DFT results

AuLa4O4I3 (Amm2) by r²SCAN => hole mass in the heaviest direction 5.86 mₑ, holes' distance to the next band at their edge 0.37 eV, electrons' least distance to the next band, among the states near their edge 0.57 eV, holes' least distance to the next band, among the states near their edge 0.20 eV, mean hole mass within the layers in r2SCAN 3.51 mₑ